r2SCAN+rVV10//rev-vdW-DF2 run on Rh2B (space group Pnma, orthorhombic) (remark: not checked against measurements) finished: harmonic free energy of formation at 200 °C = -0.264 eV/atom, harmonic free energy of formation at 300 °C = -0.269 eV/atom, harmonic free energy of formation at 400 °C = -0.274 eV/atom
r²SCAN run on monoclinic hafnium(IV) oxide (space group P2_1/c, monoclinic), interstitial N neighboring a Sn substitutional on Hf, charge +1, C1 symmetry finished: bond length N-O (the shortest at the defect) = 1.452 Å, net spin moment = 0 μB
r2SCAN-D4//ωB97X-D3(BJ) run on gas-phase ion-pair formation e⁻ + TeH(tBu) → TeH⁻ + tBu⁺ + e⁻ (remark: not checked against measurements) finished: thermochemical threshold energy at 0 K = 6.53 eV
r2SCAN with HSE06 band edges run on YAG (yttrium aluminium garnet) (space group Ia-3d, cubic), interstitial Cl, in the growth that favours it most, with chemical potentials relative to the elements of -1.2 eV for Cl (remark: a lower state may be missing; an unsure finite-size correction; not checked against measurements) finished: formation energy with Fermi level at valence band top (charge +3) = 1.75 eV
transition-state theory on rev-vdW-DF2//r2SCAN+rVV10 run on pristine Mo(110), reaction [C4H9S]* + Mo(NtBu)2(NMe2)2 → NMe2* + [C4H9S]Mo(NtBu)2(NMe2) (Mo(NtBu)2(NMe2)2 = bis(tert-butylimido)bis(dimethylamido)molybdenum) at a full inhibitor layer of butanethiol (bound by BuSH → C4H9S* + ½ H2; 5.9 per nm²), 1.54 nm² cell, gas at 10 Pa (remark: not checked against measurements; a surface atom is drawn up, over an unknown barrier; an inhibitor lifts off the surface, over an unknown barrier; from a constrained structure, not a true saddle; the final products' energy is unknown; with estimated vibrations) finished: log10 of the net rate per site in s⁻¹, ignoring competing reactions (150 °C) = -100.3, log10 of the net rate per site in s⁻¹, ignoring competing reactions (250 °C) = -82.3, log10 of the net rate per site in s⁻¹, ignoring competing reactions (350 °C) = -70.1
HSE06-D3(BJ)//r2SCAN+rVV10 run on GaN(0001) with H background coverage around the reaction site, reaction Ga(CH3)3(g) + NH2* → NH(Ga(CH3)2)* + CH4(g) (exchange with a surface group; the two bonds swap partners) at a surface Ga atom, H on three top atoms in four, a neighbouring Ga bears H, 1.05 nm² cell (remark: not checked against measurements; other bonds change too; the surface rearranged as it relaxed) finished: reaction energy (from the separated reactants to the separated products) = -1.05 eV, reaction energy (from the separated reactants to the adsorbed products, before desorption) = -1.20 eV, desorption energy of the gaseous product = 0.15 eV
HSE06 ΔSCF on r2SCAN geometries run on InGaZnO4 (indium gallium zinc oxide) (space group P2/m, monoclinic), In-site vacancy neighboring a Sn substitutional on In, Ga and Zn ordered in rows, charge -2, on the In site with 6 O at 2.15 to 2.21 Å and the In site with 6 O at 2.17 to 2.23 Å, atom: O with 1 Zn at 1.88 Å and 2 In at 2.06 Å, 2.4 Å from the defect (remark: such values missed their lab check) finished: core-level O 1s binding-energy shift (relative to the same site in the perfect crystal) = -1.61 eV, core-level O 1s binding-energy shift (relative to the mean over O's sites in the perfect crystal) = -1.85 eV
transition-state theory on rev-vdW-DF2//r2SCAN+rVV10 run on a-Si3N4 surface bearing 4.3 NH2 groups and 4.3 NH groups per nm², reaction N-H* + Hf(NMe2)4 → N-Hf(NMe2)3* + HNMe2 (Hf(NMe2)4 = tetrakis(dimethylamido)hafnium) at a full inhibitor layer of 2,2,6,6-tetramethyl-3,5-heptanedione (enol) (bound by Hthd + NH2* → C11H19O2* + NH3; 1.7 per nm²), 1.16 nm² cell, gas at 10 Pa (remark: not checked against measurements; from a constrained structure, not a true saddle; its edge-sharing tetrahedra may be unusually reactive; one patch of a glass that a learned potential made; the final products' energy is unknown; the slab has a lower form; with estimated vibrations) finished: log10 of the net rate per site in s⁻¹, ignoring competing reactions (150 °C) = -76.4, log10 of the net rate per site in s⁻¹, ignoring competing reactions (250 °C) = -63.1, log10 of the net rate per site in s⁻¹, ignoring competing reactions (350 °C) = -54.0
B2GP-PLYP-D3(BJ)//ωB97X-D3(BJ) run on gas-phase dissociative ionization e⁻ + CuCp(NCMe) → Cu(NCMe)⁺ + Cp + 2 e⁻, NCMe: acetonitrile (remark: not checked against measurements) finished: thermochemical threshold energy at 0 K = 9.07 eV
ωB97M-V//r2SCAN+rVV10 run on a-SiO2 (4.1 OH/nm²), reaction O-[C5H13O2Si]* + Ru(EtCp)(dmpd) → O-Ru(EtCp)* + [C5H13O2Si]dmpd (Ru(EtCp)(dmpd) = (2,4-dimethylpentadienyl)(ethylcyclopentadienyl)ruthenium) at a full inhibitor layer of trimethoxy(propyl)silane (bound by Si(nPr)(OMe)3 + H* → SiC5H13O2* + CH4O; 2.8 per nm²), less one molecule per cell,, 1.45 nm² cell (remark: not checked against measurements; one patch of a glass that a learned potential made; the separated products may be too high; the slab has a lower form) finished: reaction energy (from the separated reactants to the separated products) = 2.76 eV
B2GP-PLYP-D3(BJ)//ωB97X-D3(BJ) run on the gas-phase ion-pair formation e⁻ + RuS3 → RuS2⁺ (rearranged) + S⁻ + e⁻ (remark: not checked against measurements; the double hybrid and the other functionals disagree) finished: thermochemical threshold energy at 0 K = 11.16 eV
r²SCAN run on hcp Ru(0001) / 7.3 C atoms per nm² / CsCl-type NiAl(110) junction, listed from the bottom up, matched at 13:7 surface cells, strained by up to 1.1%, close-packed rows parallel (remark: an idealized interface; a lower structure may exist) finished: mean Bader charge of the interlayer's C atoms = -0.92 e, shortest C-Al distance = 2.18 Å, shortest C-Ni distance = 1.87 Å, shortest C-Ru distance = 1.95 Å
r²SCAN run on P solute at the (11-21)[1-100] STGB in hcp Ru, 1.19 solute atoms per nm² (remark: this method missed its lab check) finished: segregation energy from its most stable site in bulk Ru (negative if bound) (most stable site) = -1.17 eV
r2SCAN on HSE06 geometries run on zincblende indium monophosphide, P-site vacancy, charge 0, spin 1/2, about D2d symmetry, nucleus: P with 4 In at 2.56 to 2.65 Å, 2.65 Å from the atom with the most spin, mean of 4 alike (remark: this charge is never the stable one; a mean over unlike nuclei or directions; the isotropic part lacks core polarization) finished: isotropic ³¹P hyperfine coupling a = -11.7 MHz, axial ³¹P hyperfine coupling b (A∥ = a + 2b) = -1.92 MHz
PBE0-D3(BJ) run on gas-phase reaction Al(dmap)I2 → Al(CH3)I2 + CH3N(CH3)CH2CHO, dmap: 1-dimethylamino-2-propoxide (remark: the same calculation in ωB97M-V missed its lab check on main-group barriers; the saddle lies below the separated products) finished: activation enthalpy at 298 K (one step) = 276.1 kJ/mol, activation entropy at 298 K and 1 bar (one step) = 0 J/(mol K)
r2SCAN ΔSCF on r2SCAN+rVV10 geometries run on pristine (0001) facet of α-phase Al2O3, N atom (bonded to H, N and C; donating an H bond to O) of intact adsorbed benzotriazole, coverage 0.73 per nm² (remark: not checked against measurements) finished: core-level N 1s binding-energy shift (relative to N bonded to H, C and N in gaseous benzotriazole) = -1.05 eV, initial-state part of the N 1s shift (relative to N bonded to H, C and N in gaseous benzotriazole) = 0.11 eV, final-state (screening) part of the N 1s shift (relative to N bonded to H, C and N in gaseous benzotriazole) = -1.16 eV
HSE06 on r2SCAN geometries run on amorphous phase of In-Ga-Zn-O with 1:1:4 cation stoichiometry, In atom (bonded to 5 O; 2.74 Å from the defect) at interstitial H (charge -1; as a hydroxyl; nearest metals Zn at 2.4 Å, Zn at 2.6 Å, Zn at 2.6 Å, Ga at 2.7 Å and In at 2.7 Å) (remark: such values missed their lab check, which had only other elements; a learned potential made the glass; the structure isn't a minimum in HSE06; it may ionize in a larger cell; metals trap two of the electrons, and in HSE06 such forms are almost never as stable as charge +1) finished: quadrupole coupling C_Q of ¹¹⁵In = -151 MHz
r2SCAN-D4//ωB97X-D3(BJ) run on the gas-phase dissociative ionization e⁻ + SnH2Ph → SnHPh + H⁺ + 2 e⁻ (remark: not checked against measurements) finished: thermochemical threshold energy at 0 K = 15.63 eV
r2SCAN on HSE06 geometries run on monoclinic zirconium(IV) oxide (space group P2_1/c, monoclinic), oxygen divacancy, charge -1, spin 1/2, on the O site with 4 Zr at a mean 2.21 Å and the O site with 4 Zr at a mean 2.21 Å, about Ci symmetry, nucleus: Zr with 7 O at 2.05 to 2.28 Å, 4.07 Å from the atom with the most spin, mean of 2 alike (remark: hardly checked against measurements for such a metal; much of the isotropic part may be the PAW potential's error; the isotropic part is numerically unsure by about 3 MHz; the orbital term is left out, and may be large; the isotropic part lacks core polarization; in a test radical the isotropic part was over 25% off the all-electron value) finished: isotropic ⁹¹Zr hyperfine coupling a = -2.15 MHz
r2SCAN+rVV10 run on B/Y co-substituted wurtzite AlN with cation-site fractions of 16.7% B and 16.7% Y, stress-free, one quasi-random Al32B8Y8N48 cell finished: static permittivity perpendicular to c (at fixed strain) = 10.67, static permittivity along c (at fixed strain) = 13.03
RPBE//rev-vdW-DF2 run on SiBr2Cl2* decomposition to SiBrCl2* + Br* on the Si termination of C49-TiSi2(021) in the a < c < b cell setting (remark: the saddle is mainly another motion than the bond's breaking; the reactant is unbound in this method, so this means little) finished: activation barrier from the adsorbed reactant = 0.94 eV
HSE run on amorphous Al2O3 with an amorphous HfO2 overlayer, Al atom (bonded to 6 O at 1.84 to 1.99 Å; at the interface) in a stack (remark: one small model of the interface) finished: intrinsic-atomic-orbital (IAO) charge of Al (ground state) = 1.19 e
r2SCAN+rVV10//PBE0-D3(BJ) run on the gas-phase reaction Al(iPr-amd)I2 → Al(CH3)I2 + CH3CH(CH3)NCNCH(CH3)CH3, iPr-amd: N,N'-diisopropylacetamidinate (remark: the same calculation in ωB97M-V missed its lab check on main-group barriers; the saddle lies below the separated products; a bond opens before this saddle, over an unknown barrier) finished: activation enthalpy at 298 K (one step) = 236.5 kJ/mol
rev-vdW-DF2//r2SCAN+rVV10 run on bare cubic TaN(100), distorted, butylphosphonic acid adsorbed, 1.54 nm² cell (remark: not checked against measurements; a structure isn't fully relaxed; its electronic state is in doubt; the adsorbed molecule has all but reacted; the ideal slab's distortion is peculiar to this cell) finished: molecular adsorption energy (negative if bound) = -2.43 eV